Computed values

r²SCAN on r²SCAN+rVV10 geometries gives a C atom (bonded to H, 2 C and Ru; one of 8 alike) of intact adsorbed Ru(EtCp)2 on clean a-InGaZnO4 slab (coverage = 0.86/nm2) (remark: one small patch, and a learned potential made the glass; a bond of the surface opens) a Bader charge of C (ground state) of -0.14 e, a Bader charge of C (with the core hole, counting its charge) of -1.23 e, an adsorbate's gain of Bader electrons with the core hole (which overstates the charge transfer) of 0.13 and a range of the initial-state C 1s shifts over the like atoms (highest less lowest) of 0.49 eV.
r²SCAN+rVV10 predicts that SiMe3F adsorbed on amorphous SiO2 with 4.1 OH per nm² (molecular adsorption, coverage 0.69 nm⁻²) (remark: one small patch, and a learned potential made the glass; the surface is metastable, as it has a lower form) has a net Bader charge on the adsorbate of 0.01 e and a vacuum level shift on adsorption of -0.12 eV.